Computed values

Formula & Space group & Case & Method & Remark & Result & observed \\
\hline
Fe$_2$CoNiB$_2$ (110) & Fmm2, orthorhombic & 3.6-Å-thick slab & PET-OMat-S (machine-learned potential) & - & E$_{surf}$ 2.41 J/m^2 & - \\
HfZrNbN$_3$ & C2, monoclinic & - & PBEsol & - & cell parameter a 5.466 Å; cell length b 9.535 Å; lattice constant c 3.164 Å; calculated density 9.988 g cm⁻³; average nearest-neighbor distance 2.213 Å; avg. distance from Nb to its 6 NNs 2.251 Å & - \\
ilmenite-type MnGeO3 & R-3 & In substituting for Ge, 1 in 8 & HSE06 & - & theoretical largest eigenvalue gap in the neighborhood of the Fermi level 2.407 eV; theoretical highest occupied to lowest unoccupied eigenvalue gap 0.000 eV; total magnetization of the cell 1 Bohr magnetons; largest local spin magnetic moment μ$_{spin}$ 4.551 Bohr magnetons & - \\
ZnSiAsBi & R3m & Sn substituting for As, 1 in 7 & PBE & doubtful: it includes the strain energy of another functional's geometry & substitution energy E$_{sub}$ 1.35 eV & - \\
WMoS2Se2 & Cm & sheet, 1 layer & r2SCAN+D3(BJ) & doubtful & E$_{vac}$ − E$_{VBM}$ 5.49 eV & - \\
cubic K$_2$PtBr$_6$ & Fm$\bar{3}$m, cubic & - & r2SCAN & - & heat of formation -1.28 eV per atom & formation enthalpy = -1.1761 eV/atom (298 K) \\
YIn$_2$AlO$_6$ & R3, rhombohedral & neutral missing O atom (site 2 of 2), 40 atoms per supercell, pure elements as reference & MACE-MPA-0 (machine-learned potential) & - & formation energy E$_f$ 4.74 eV & - \\
Cs$_3$SrPb$_2$Cl$_9$ & P$\bar{3}$m1, trigonal & - & r2SCAN & - & harmonic average of the effective mass of holes over crystal directions 0.606 m₀ & - \\
cubic SrF2 & Fm-3m & (111) surface, 13.3 Å film & HSEsol & - & theoretical band-gap energy 8.32 eV & - \\
Sr$_2$SbCl & P3m1, trigonal & neutral missing Sb atom, periodic cell with 36 atoms & PBEsol & - & average outward displacement of the defect's nearest neighbors -0.056 Å; maximum host-atom displacement Δr$_{max}$ 0.229 Å & - \\
PtInSn & Pmmn, orthorhombic & - & PBEsol & without LO-TO splitting & ω$_{max}$(Γ) 171 cm⁻¹ & - \\
K2ClBr & R-3m & (11-20) surface, 8.8 Å film & PET-MAD-S 1.6 (machine-learned potential) & - & E$_{surf}$ 0.28 J/m^2 & - \\
SiO$_2$ & P1, triclinic & neutral H interstitial defect, periodic cell with 24 atoms & PBE & - & total magnetization of the cell 1 Bohr magnetons & - \\
β-Ga2Se3 & Cc & (010) surface, 18.0 Å film & BLYP & - & E$_{vac}$ − E$_{VBM}$ 5.22 eV & - \\
SnGeTe$_2$ (010) & Cm, monoclinic & 4.3-Å-thick slab & LDA & doubtful & average nearest-neighbor distance 2.789 Å & - \\
SnGe (11$\bar{2}$0) & P3m1, trigonal & H-passivated thin film, t = 8.6 Å & r2SCAN & - & electron affinity χ 3.83 eV & - \\